First-principles data

[r²SCAN+rVV10//rev-vdW-DF2] cyclo[C(C)CCHCHCH]* → CCHCHCHCC* on the Al/Ni-terminated (110) surface of NiAl (remark: the same calculation in rev-vdW-DF2 missed its lab check): activation barrier relative to the adsorbed reactant = 0.61 eV
[HSE06+rVV10 on r²SCAN+rVV10 geometries] one V atom on free-standing graphene with a 555-777 divacancy (remark: not checked against measurements; assumes that the spin changes freely): ΔE‡ for passage through the sheet, relative to the landing site = 3.36 eV
[ωB97X-D3(BJ)] gaseous SnBr, name: tin monobromide: distance between Sn and Br = 2.493 Å
[PBE0-D3(BJ)/SMD//B3LYP-D4] H2SO4-assisted Si(NH2)2F-NHSiH3 + H2O reaction (aqueous Si–N cleavage, silicon nitride cluster model), associative route in 1 M pre-associated etchant with 3 extra explicit solvent waters (remark: this method missed its lab check; in ωB97M-V/SMD it lies below a neighboring minimum, so is no barrier from that side): free energy of the Si–O bond-forming transition state TS1 relative to the isolated reactants at 25 °C = 0.0 kJ mol⁻¹, ΔG(isolated reactants → H-transfer TS4) at 25 °C = -69.2 kJ mol⁻¹, Gibbs energy of the eighth transition state relative to the separated reactants (H transfer, 25 °C) = -98.6 kJ/mol
[RPBE//rev-vdW-DF2] N2H4* → 2 NH2* step on Mo(110) bearing an adlayer of 1.7 (CH3)3CN/nm², supercell area of 1.75 nm² (remark: not checked against measurements): ΔE_rxn (species adsorbed separately) = -2.71 eV
[r2SCAN meta-GGA] added Cd atom in a-Al2O3, charge state +2, averaged over the lowest-energy site in each cell (remark: this method missed its lab check; a learned potential made the glass): distance between Cd and the closest atom = 2.18 Å
[r2SCAN meta-GGA] Ga2O3 with an amorphous structure, O atom (of those within 4 Å) whose 1s level changes most at an O vacancy holding two H (charge 0) (remark: such values missed their lab check; a learned potential made the glass): mean magnitude of the ¹⁷O quadrupolar coupling constant C_Q over 4 sites = 5.75 MHz, lowest absolute value of C_Q(¹⁷O) across 4 sites = 5.13 MHz, maximum absolute nuclear quadrupole coupling constant C_Q of oxygen-17 among 4 sites = 6.49 MHz, standard deviation (1σ) of the magnitude of the ¹⁷O quadrupolar coupling constant C_Q over 4 sites = 0.58 MHz
[HSE06 hybrid DFT] c-elemental silicon, complex formed by interstitial iron and interstitial hydrogen (Fe_i–H_i), charge 0, spin 3/2, about Cs symmetry, nucleus: Si with 4 Si at 2.34 to 2.42 Å and 1 Fe at 2.49 Å, 2.49 Å from the atom with the most spin (remark: the isotropic part lacks core polarization): ²⁹Si a_iso = 4.61 MHz, axial component b of the ²⁹Si hyperfine tensor (A∥ = a + 2b) = 1.06 MHz